Formula & Symmetry & System & Functional & Remark & Result \\
\hline
the aqueous cleavage of the Si-O bond of Si(OSiH3)(OH)F-OSiH3 (a cluster model of SiO2) by H3PO4 & - & 3 further explicit waters, etchant at 1 mol/L, associative path & r²SCAN-D4/SMD//B3LYP-D4 & this method missed its lab check & G$_{rel}$ of the reactant complex (RC) at 25 °C, with the infinitely separated reactants set to zero 5.7 kJ mol⁻¹; free-energy difference at 25 °C (first intermediate, an adduct, minus separated reactants) 31.2 kJ mol⁻¹; ΔG(separated reactants → TS2) at 25 °C (H transfer) 43.8 kJ mol⁻¹; second-intermediate free energy referenced to the free reactants (adduct, 25 °C) 48.9 kJ mol⁻¹; ΔG(separated reactants → Si-O cleavage TS3) at 25 °C 51.8 kJ mol⁻¹; Gibbs free energy of the product complex relative to the separated reactants at 25 °C 23.4 kJ mol⁻¹ \\
reaction TiHCl$_3$* + H* → TiCl$_3$* + H$_2$* on Al-terminated γ-TiAl(110) & - & - & harmonic transition-state theory on rev-vdW-DF2 & this method missed its lab check on barriers; the saddle is only one stage's, and another may be higher; DFT didn't follow the whole path & log10(k$_f$/s⁻¹) at 200 °C, per site at unit coverages -1.9; log10(k$_f$/s⁻¹) at 300 °C, per site at unit coverages 0.8; log10(k$_f$/s⁻¹) at 400 °C, per site at unit coverages 2.7; log10(k$_{rev}$/s⁻¹) at 300 °C, per site at unit coverages 6.1 \\
Al(CH3)2Cl/Cu$_2$O(111) (clean surface) & - & coverage 0.81 per nm², reacted: split into AlCH3Cl (on Cu and O) and CH3O (with O from the surface, unbound), 1 Al-C bond opened & rev-vdW-DF2//r²SCAN+rVV10 & not checked against measurements; counts from the monomer, though the vapour can be largely dimers; the surface is metastable, as it has a lower form; other products may be lower & reactive adsorption energy from the gas (negative if exothermic) -3.75 eV \\
beta-gallium(III) oxide & C2/m & F at an interstitial site (F$_\text{i}$) & HSE06 & - & shortest F–Ga separation, defect charge -1 1.92 angstrom \\
nitrogen incorporated in place of oxygen in an amorphous Ga-Zn-O network (Ga-to-Zn ratio of 1 to 5) & - & -1 charge state, nitride N coordinated by one Ga (1.85 Å) and three Zn (1.94, 1.98, 2.23 Å) & r²SCAN & a learned potential made the glass & maximum harmonic wavenumber ν̃_max of the defect atoms, host held fixed 663 cm⁻¹; Bader effective charge of that N -1.55 e \\
free-standing ($\bar{1}$01) slab of monoclinic (P21/c) HfO$_2$ with 8 cation layers & - & 35 Å² surface cell, 1 NH$_3$ added to each of the top and bottom faces & r²SCAN+rVV10 & not checked against measurements; sensitive to the arrangement of H & bond length averaged over cation layer 1 counting inward from the surface with the higher vacuum level E$_{vac}$ 2.094 angstrom; bond length averaged over cation layer 2 counting inward from the surface with the higher vacuum level E$_{vac}$ 2.125 angstrom; bond length averaged over cation layer 3 counting inward from the surface with the higher vacuum level E$_{vac}$ 2.126 angstrom; bond length averaged over cation layer 4 counting inward from the surface with the higher vacuum level E$_{vac}$ 2.125 angstrom; bond length averaged over cation layer 5 counting inward from the surface with the higher vacuum level E$_{vac}$ 2.126 angstrom; bond length averaged over cation layer 6 counting inward from the surface with the higher vacuum level E$_{vac}$ 2.127 angstrom \\
gas-phase dissociative ionization e⁻ + OiPr → MeCHO⁺ + CH3 + 2 e⁻ & - & parent molecule: isopropoxyl radical & PBE0-D3(BJ)//ωB97X-D3(BJ) & not checked against measurements & thermochemical threshold at 0 K 10.37 eV \\
methylated amorphous SiO$_2$ with 2.8 Si-CH$_3$/nm² and 1.4 OH/nm² (model of SiOCH) & - & reaction OH* + HCOOH → O2CH* + H2O, 1.45 nm² supercell, gas pressure 10 Pa & transition-state theory on ωB97M-V//r²SCAN+rVV10 & r2SCAN+rVV10 missed its lab check on sticking probabilities; one patch of a glass that a learned potential made; the saddle covers only part of the step; the slab may have a lower form & log10(r$_{net}$ / s⁻¹) per site at 150 °C, competing reactions neglected -4.2; log10(r$_{net}$ / s⁻¹) per site at 250 °C, competing reactions neglected -3.6; log10(r$_{net}$ / s⁻¹) per site at 350 °C, competing reactions neglected -3.1; log10(r$_{net}$ / s⁻¹) per site at 450 °C, competing reactions neglected -2.8 \\
bare Mo(110) & - & reaction MoO2Cl2 → MoO2Cl* + Cl* at a full inhibitor layer of acetylacetone (enol) (bound by Hacac → C5H7O2* + ½ H2; 3.3 per nm²), 1.54 nm² cell & rev-vdW-DF2//r²SCAN+rVV10 & not checked against measurements; an unconfirmed saddle; the adsorbed precursor is ionized, so this holds only at about one per cell & E$_a$ from the adsorbed state 1.33 eV \\
the gas-phase reaction BMe2(StBu) → BMe2 + StBu & - & - & PBE0-D3(BJ) & not checked against measurements & bond dissociation enthalpy (BDE) at 298 K 429.2 kJ mol⁻¹; reaction entropy at 298 K and 1 bar 188 J/(mol K) \\
the reaction 3 MoH2Cp2(g) + 2 Si2Cl6(g) → Mo3Si(s) + 3 SiCl4(g) + 6 CpH(g) & - & - & ωB97M(2) with measured sublimation enthalpies and rev-vdW-DF2's formation energy of the solid & the same calculation in ωB97M-V missed its lab check & ΔH_298K for the reaction -0.87 eV \\
free pair of neutral technetium and platinum atoms & - & energies in the center-of-mass system, classical scattering by the repulsive branch of the lowest state identified & scalar-relativistic LDA & not checked against measurements & transport cross section at 100 eV 4.88 Å²; transport cross section at 300 eV 3.34 Å²; transport cross section at 1000 eV 2.00 Å²; transport cross section at 3000 eV 1.13 Å² \\
V_O with added N near the a-Al$_2$O$_3$/a-InGaZnO$_4$ interface & - & distance from interface 1 into the amorphous InGaZnO$_4$: 2.4 Å & HSE06 & one site in one model & spin-only total magnetic moment of the supercell, charge state +2 1 μ_B; length of the shortest bond formed by the N atom, with O, charge state +2 1.346 angstrom; atomic charge of N in the intrinsic atomic orbital basis, charge state +2 -0.40 e; Hirshfeld spin population of the most spin-polarized atom, N, charge state +2 0.65 μ_B \\
amorphous In-Zn-O with In:Zn = 1:1 & - & In atom (bonded to 5 O at 2.13 to 2.31 Å), quenched, defect-free, sample ID 3 & r²SCAN & such values missed their lab check, which had only other elements; a learned potential made the glass & ¹¹⁵In nuclear quadrupole coupling constant (C_Q) 137 MHz; quadrupolar asymmetry 0.73 \\
hydrogen interstitial defect in amorphous In-Ga-Zn oxide of metal composition In:Ga:Zn = 2:3:1 & - & site average & HSE06 + transition-state theory with r²SCAN prefactors & a learned potential made the glass; not checked against measurements & log10(rate/s⁻¹) at T = 100 °C, Grotthuss-type proton hop from O to O with the lowest barrier, charge +1 5.5; log10(rate/s⁻¹) at T = 250 °C, Grotthuss-type proton hop from O to O with the lowest barrier, charge +1 7.6; log10(rate/s⁻¹) at T = 400 °C, Grotthuss-type proton hop from O to O with the lowest barrier, charge +1 8.7 \\
4H-silicon carbide & - & Ca substitutional on C (CaC), Wyckoff 2b site, 4-fold coordinated by Si, mean neighbour distance 1.88 Å & r²SCAN & - & shortest Ca–Si separation, defect charge +1 2.42 angstrom; Ca dopant offset from the lattice site at q = +1 0.94 angstrom; shortest Ca–C separation, defect charge -1 2.42 angstrom; Ca dopant offset from the lattice site at q = -1 0.87 angstrom; shortest Ca–C separation, defect charge -2 2.50 angstrom; Ca dopant offset from the lattice site at q = -2 0.84 angstrom \\
dissociative ionization of gaseous WHF$_4$ into WHF$_3$ + F⁺ + 2 e⁻ by electron impact & - & - & B2GP-PLYP-D3(BJ)//ωB97X-D3(BJ) & not checked against measurements & thermochemical threshold at 0 K 22.30 eV \\
gas-phase reaction SnH3(NEt2) → SnH2(NEt2) + H & - & - & CCSD(T)//PBE0-D3(BJ) & - & bond dissociation enthalpy (BDE) at 298 K 301.0 kJ mol⁻¹ \\
Ta2C & P-3m1 & Ag migration by the vacancy mechanism, on Ta's site, paired with a vacancy of Ta, rich limits set by the pure elements or spontaneous vacancies, ignoring other compounds & PBEsol on r²SCAN geometries & the same calculation in r2SCAN missed its lab check; diffusion in real samples may be far faster & diffusion activation energy at the equilibrium vacancy concentration under Ta-rich conditions 7.74 eV; diffusion activation energy at the equilibrium vacancy concentration under C-rich conditions 6.74 eV \\
amorphous InGaZnO$_4$ with a low mass density of 4.75 g cm⁻³ & - & H atom (neighbours Zn at 1.65 Å (which has 3 O), In at 2.08 Å (5 O); nearest O at 2.48 and 2.62 Å) at interstitial H (charge 0; as H on metal; nearest metals Zn at 1.6 Å, In at 2.1 Å, Zn at 3.2 Å, In at 3.5 Å and Ga at 3.6 Å) & r²SCAN & a learned potential made the glass; the structure isn't a minimum in HSE06; this form is never the stable one in HSE06 & s-channel spin population in the atom's projector augmented-wave sphere 0.147 electrons \\
Ge(OH)$_3$-NH$_2$ + H2O reaction (aq, Ge–N cleavage, cluster model of oxidized Ge nitride surface) & - & associative mechanism, in pure water, 3 extra water molecules treated explicitly & ωB97M-V/SMD//B3LYP-D4 & this method missed its lab check & G$_{rel}$ of the reactant complex (RC) at 25 °C, with the infinitely separated reactants set to zero 10.3 kJ mol⁻¹; ΔG‡(TS1) relative to separated reactants (Ge–O formation + 2 H transfers, 25 °C) 44.8 kJ mol⁻¹; Gibbs energy of the addition intermediate at 25 °C measured from the isolated reactants -15.0 kJ mol⁻¹; G$_{rel}$(TS2) at 25 °C (Ge–N bond rupture, isolated reactants = 0) 5.3 kJ mol⁻¹; Gibbs free energy of the product complex relative to the separated reactants at 25 °C -11.8 kJ mol⁻¹ \\
amorphous In-Ga-Zn oxide (In:Ga:Zn = 2:2:1) & - & O atom (neighbours Zn at 1.91 Å (which has 4 O), Zn at 1.98 Å (3 O), In at 2.11 Å (6 O)), defect-free, quenched sample 3, 1 eV broadening, energy scale calibrated to ZnO's measured peak & LAK with a full core hole on r²SCAN geometries & such values missed their lab check; a learned potential made the glass & O K-edge absorption threshold (taken at a cross-section of 0.25 Mb) 531.18 eV; centroid energy of the O K-edge absorption spectrum between 528 and 548 eV 538.29 eV; O K-edge NEXAFS peak position (1st of 3) 533.4 eV; energy of the 2nd of 3 peaks in the O K-edge XANES 536.7 eV; position of the 3rd of 3 oxygen K-edge X-ray absorption peaks 544.1 eV \\
(Mg, Ti)-codoped w-AlN with Mg on 8.33% and Ti on 8.33% of cation sites & - & (0001)-oriented film at 0% biaxial strain, single Al$_{40}$Mg$_4$Ti$_4$N$_{48}$ special quasirandom structure, monodomain & r²SCAN+rVV10 & not checked against measurements & piezoelectric modulus e$_{33}$ 1.83 C/m²; piezoelectric modulus e$_{31}$ -0.60 C/m²; piezoelectric modulus e$_{15}$ -0.27 C/m²; piezoelectric modulus e$_{31}$,f of a laterally clamped film -1.28 C/m² \\
bare TiN(100) & - & reaction RuCp2 → C10H9Ru* + H* (by C-H scission, with the H going to the surface's N; RuCp2 = bis(cyclopentadienyl)ruthenium) at a full inhibitor layer of trimethoxy(propyl)silane (bound by Si(nPr)(OMe)3 → SiC5H13O2* + CH3O*; 1.7 per nm²), 1.78 nm² cell, gas at 10 Pa & transition-state theory on optB88-vdW//r²SCAN+rVV10 & not checked against measurements; the product can fall back, so it assumes a further step that takes 1 s; with estimated vibrations & log10(r$_{net}$ / s⁻¹) per site at 150 °C, competing reactions neglected -26.8; log10(r$_{net}$ / s⁻¹) per site at 250 °C, competing reactions neglected -24.0; log10(r$_{net}$ / s⁻¹) per site at 350 °C, competing reactions neglected -22.1 \\